| formula | symmetry | case | theory | remark | result |
|---|---|---|---|---|---|
| aqueous equilibrium [Mn(SO4)(H2O)5] + SO4²⁻ ⇌ [Mn(SO4)2(H2O)4]²⁻ + H2O | - | ligand, in any protonation state: sulfate | LC-ωPBE-D3(BJ)/SMD//B3LYP-D4 with no outer waters | the same calculation in ωB97M-V/SMD missed its lab check; the method's mean absolute error on like measurements is 10.4 log units | log10 of the binding constant at 25 °C 6.9 |
| amorphous InGaO_x (In/Ga = 1/5) | - | O atom (bonded to 3 Ga at 1.86 to 2.03 Å), defect-free, quenched sample 6 | DFT-r2SCAN | such values missed their lab check; a learned potential made the glass | quadrupole coupling C_Q of ¹⁷O 4.12 MHz; field-gradient asymmetry η 0.27 |
| Ti-doped polar orthorhombic HfO2 (Pca2₁) with Ti on 12.5% of cation sites | - | (111) film at -2% biaxial strain, one quasi-random Hf28Ti4O64 cell, uniform polarization reversal with oxygen crossing the cation planes, through Pbcm | HSE06 on r2SCAN+rVV10 geometries | - | theoretical band gap (at the transition state) 4.7 eV |
| N2H4 adsorbed on Rh(211) with an Cl precoverage of 5.6 nm⁻² | - | 1.07 nm² cell | RPBE//rev-vdW-DF2 | the same calculation in rev-vdW-DF2 missed its lab check on clean surfaces | adsorption energy (negative if bound) -1.00 eV; change in adsorption energy from the clean surface (positive if weaker) -0.07 eV |
| the gas-phase ligand exchange Mo(CH3)2F4 + Al(CH3)3 → Mo(CH3)3F3 + Al(CH3)2F | - | - | r2SCAN-D4//ωB97X-D3(BJ) | not checked against measurements; a lower saddle may exist | activation enthalpy at 298 K (from separated reactants, singlet path) -38.6 kJ/mol |
| F interstitial in amorphous In-Ga-Zn-O (In:Ga:Zn = 2:2:1) | - | at a site where it rests at charge -1 as a fluoride ion, with F bonded to In at 2.18 Å, In at 2.32 Å, Fermi level at the conduction band minimum, against ½F2 | DFT-r2SCAN | a learned potential made the glass; not checked against measurements; one site in one model | formation energy (charge -1) -3.41 eV |
| elementary step RuH2(PF3)4* → RuH2(PF3)3* + PF3* over the Al termination of RuAl(100) in the presence of preadsorbed hydrogen (13.6 atoms/nm²) | - | 1.61 nm² cell | rev-vdW-DF2 | this method missed its lab check on clean surfaces' barriers; only an estimate, as no saddle converged; the clean surface's value is doubtful | energy of the transition state less that on the clean surface, both relative to the gas -0.16 eV |
| InP | F-43m, cubic | periodically ordered alloy containing 1 Te_P per 8 P lattice sites, neutral In8P7Te cell of symmetry F-43m, in tension along [111], other stresses relaxed | DFT-r2SCAN | - | transverse strain (along [1-10], at 15% tensile strain) -2.8 %; transverse strain (along [1-10], at 16.7% tensile strain) -2.9 %; transverse strain (along [1-10], at 17.5% tensile strain) -2.9 %; transverse strain (along [1-10], at 18.8% tensile strain) -2.9 %; transverse strain (along [1-10], at 20% tensile strain) -2.7 % |
| adsorbed ZrCl4 on bare Cu(110) | - | coverage 0.93 per nm², intact | r2SCAN+rVV10 | - | net Bader charge on the adsorbate -0.47 e; work function change on adsorption 0.19 eV |
| monoclinic HfO2 | - | Ta–H defect pair (Ta_Hf–H_i), charge +1, spin 1/2, about C1 symmetry, nucleus: Hf with 7 O at 2.04 to 2.24 Å, 3.41 Å from the atom with the most spin | r2SCAN on HSE06 geometries | this charge is never the stable one | net spin on the atom (in its Voronoi cell) 0.005 electrons |
| elementary step AlH(CH3)2* → AlH(CH3)* + CH3* over the Al termination of Al3Ta(110) in the presence of preadsorbed iodine (5.7 atoms/nm²) | - | 1.4 nm² cell | r2SCAN+rVV10//rev-vdW-DF2 | the same calculation in rev-vdW-DF2 missed its lab check on clean surfaces' barriers; an adsorbed state may be short-lived; the layer rearranges into a higher form than its reference, and a lower one may exist; only an estimate, as no saddle converged; further bonds break past the saddle; the top lies below the separated reactants or products | activation barrier from the adsorbed reactant 0.21 eV |
| rutile GeO2 | P4_2/mnm, tetragonal | Sb–Si defect pair (SbGe–SiGe), charge +1, atom: O with 1 Si at 1.81 Å, 1 Ge at 1.96 Å and 1 Sb at 1.96 Å, 1.8 Å from the defect | HSE06 ΔSCF on r2SCAN geometries | such values missed their lab check | core-level O 1s binding-energy shift (relative to the perfect crystal) 0.70 eV |
| a 4-atom Nb cluster on hydroxylated α-Al2O3(0001), with 15.3 bridging OH per nm² | - | lowest flat-lying form | r2SCAN+rVV10 | may include a change of the surface itself | shortest Nb-Nb distance within the cluster 2.31 Å; shortest distance to a surface O atom 2.28 Å; net Bader charge on the cluster 0.38 e; net Hirshfeld spin moment on the cluster 2.0 μB; adhesion energy against the free cluster frozen in this shape (positive if bound) 2.91 eV |
| gas-phase DEA channel WF4(OH) + e⁻ → WF4⁻ + OH | - | - | CCSD(T)//ωB97X-D3(BJ) | not checked against measurements | thermochemical threshold energy at 0 K 1.85 eV |
| bare (111)-oriented Cu2O substrate | - | etch step Cl2(g) → 2 Cl (each on 1 Cu), with the surface's Cu-Cu formed, and Cu-Cu and Cu-Cu parted (Cl2 breaking its Cl-Cl bond), 1.24 nm² cell | r2SCAN+rVV10 | the surface is metastable, as it has a lower form | highest occupied level of the slab (before the step, relative to vacuum) -5.20 eV; lowest unoccupied level of the slab (before the step, relative to vacuum) -4.31 eV; change in the cell's outward dipole (with the products adsorbed, from the surface before the step) -0.64 e Å |
| gas-phase reaction RuOF4 + (CH3)3CNH2 → RuO((CH3)3CNH)F3 + HF | - | - | transition-state theory with Eckart tunneling on r2SCAN-D4//ωB97X-D3(BJ) | the same calculation in ωB97M-V missed its lab check on rates; overstated, as the saddle lies below the reactants | log10 of the rate constant in cm³ molecule⁻¹ s⁻¹ (100 °C, high-pressure limit) -9.5; log10 of the rate constant in cm³ molecule⁻¹ s⁻¹ (200 °C, high-pressure limit) -9.5; log10 of the rate constant in cm³ molecule⁻¹ s⁻¹ (300 °C, high-pressure limit) -10.0; log10 of the rate constant in cm³ molecule⁻¹ s⁻¹ (400 °C, high-pressure limit) -10.6 |